Compound; Symmetry; System; Method; Remark; Result; experiment
wolframite-type magnesium tungsten oxide; P2/c; germanium substitutional on tungsten, 1 in every 8 substituted; HISS; -; "computed widest gap near the Fermi level 3.895 eV; computed gap between filled and empty levels 3.895 eV; net spin moment of the cell 2 μB; largest spin moment on one atom 0.840 μB"; undoped MgWO4 (wolframite, P2/c): band gap 4.06 eV (direct, optical absorption)
Cs2K2HgSb2; R-3m; -; PET-OMAD-S (machine-learned potential); without LO-TO splitting; top optical phonon 188 cm-1; -
In3Sn; P4/mmm; neutral B interstitial, 32-atom cell, In-rich; PET-MAD-S 1.6 (machine-learned potential); -; defect formation energy 2.0 eV; -
Co5Cu2; Immm; -; BEEF-vdW; -; computed band gap 0.0 eV; -
(100)-oriented AgCd2AlO4 surface; I-42m; film 5.1 angstroms in thickness; PBEsol; -; ionization energy 6.4 eV; -
(100)-oriented La2Zn2In surface; P4/mbm; film 7.2 angstroms in thickness; r²SCAN; -; density of states within about 0.2 eV of the Fermi level 0.973 states/eV per atom; -
MgCd4ZnTe6; P3m1; antimony substitutional on tellurium (site 5 of 6), 4.17% Sb doping; HSE06; doubtful; computed widest gap near the Fermi level 1.298 eV; -
KSrBi; -; (10-10) film, about 10 Å thick; PBEsol; -; "lattice constant a 5.882 Å; lattice constant b 7.206 Å; mean distance to the nearest neighbour 3.313 Å; height between the outermost atoms 8.534 Å"; -
(10-10)-oriented Ti3TaNb2Ru6 surface; P-3m1; film 7.6 angstroms in thickness; HSE06; -; computed band gap 0.0 eV; -
(001)-oriented Sr2VN3 surface; C2/c; film 18.3 angstroms in thickness; LDA; doubtful: it includes the strain energy of another functional's geometry; surface energy 1.1 J/m2; -
Sr2InAu3Ge4; P-4m2; -; r²SCAN; -; density of states within about 0.4 eV of the Fermi level 0.287 states/eV per atom; -
In2Al6P5As3; P3m1; neutral missing phosphorus atom (site 1 of 5), 48-atom simulation cell, with respect to the elemental phases; HSE06; doubtful: it includes the strain energy of another functional's geometry; defect formation energy 4.7 eV; -
La2Sc4Ge3O2; I4/mmm; -; PBEsol; -; bulk modulus 87 GPa; -
(11-20)-oriented NiAgF2 surface; R-3m; film 7.3 angstroms in thickness; HSE06; -; largest spin moment on one atom 1.788 μB; -
TiV2MoO10; P4; neutral missing oxygen atom (next to 1 Mo), 28-atom supercell; DD-PBE0; doubtful: differences from other cells or methods may come from unequal k-meshes, smearings or other settings; largest spin moment on one atom 0.991 μB; -
IrSnS4; P2/m; -; r2SCAN+D3(BJ); -; mean spacing of the layers 5.033 Å; -